Simulation summary

[DLPNO-CCSD(T)/CBS//B3LYP-D4 plus ωB97M-V/SMD solvation with no outer waters] the aqueous equilibrium [TeO(HO2)2(OH)3]⁻ + H2O2 ⇌ [TeO(HO2)3(OH)2]⁻ + H2O, ligand, in any protonation state: peroxide (remark: not checked against measurements, and ωB97M-V/SMD's mean absolute error on binding constants is 8.1 log units): log_10 K (25 °C) = -3.6
[ωB97M-V/SMD//B3LYP-D4 with no outer waters] aqueous ligand exchange reaction [MoO4]²⁻ + C4H6O5 → [MoO2(C4H3O5)(OH)]²⁻ + H2O, ligand, in any protonation state: L-malate (remark: not checked against measurements, and ωB97M-V/SMD's mean absolute error on binding constants is 8.1 log units): log_10 K (25 °C) = 10.6, ΔrG⦵(25 °C) = -60.8 kJ mol⁻¹
[ωB97M-V/SMD//B3LYP-D4 with no outer waters and a literature proton hydration energy] the aqueous equilibrium [HfCl2(OH)4]²⁻ + Cl⁻ + H⁺ ⇌ [HfCl3(OH)3]²⁻ + H2O (remark: not checked against measurements, and ωB97M-V/SMD's mean absolute error on binding constants is 8.1 log units): log_10 K (25 °C) = 9.4, ΔrG⦵(25 °C) = -53.8 kJ mol⁻¹
[DLPNO-CCSD(T)/CBS//B3LYP-D4 plus ωB97M-V/SMD solvation with no outer waters] aqueous-phase ligand exchange between [Si(H3SiO4)(OH)3] and H4SiO4 yielding [Si(H3SiO4)2(OH)2] + H2O, ligand, in any protonation state: silicate (remark: not checked against measurements, and ωB97M-V/SMD's mean absolute error on binding constants is 8.1 log units): log_10 K (25 °C) = 1.0
[LC-ωPBE-D3(BJ)/SMD//B3LYP-D4 with no outer waters] aqueous-phase ligand exchange between [TiF2(OH)2(H2O)2] and HF yielding [TiF3(OH)(H2O)2] + H2O (remark: not checked against measurements, and ωB97M-V/SMD's mean absolute error on binding constants is 8.1 log units): log_10 K (25 °C) = 9.2
[ωB97M-V/C-PCM//B3LYP-D4 with no outer waters] aqueous-phase ligand exchange between [Zr(OH)4(H2O)2] and H4SiO4 yielding [Zr(H3SiO4)(OH)3(H2O)2] + H2O, ligand, in any protonation state: silicate (remark: not checked against measurements, and ωB97M-V/SMD's mean absolute error on binding constants is 8.1 log units): log_10 K (25 °C) = 4.5
[DLPNO-CCSD(T)/CBS//B3LYP-D4 plus ωB97M-V/SMD solvation with no outer waters] aqueous equilibrium [SiO2(C2H3O2)(OH)]²⁻ + C2H4O2 + H2O ⇌ [Si(C2H3O2)2(OH)4]²⁻, ligand, in any protonation state: acetate (remark: not checked against measurements, and ωB97M-V/SMD's mean absolute error on binding constants is 8.1 log units): log_10 K (25 °C) = 3.3
[ωB97M-V/C-PCM//B3LYP-D4 with no outer waters] aqueous-phase ligand exchange between [Si(OH)4] and C4H6O5 yielding [Si(C4H4O5)(OH)2(H2O)] + H2O, ligand, in any protonation state: L-malate (remark: not checked against measurements, and ωB97M-V/SMD's mean absolute error on binding constants is 8.1 log units): log_10 K (25 °C) = -5.2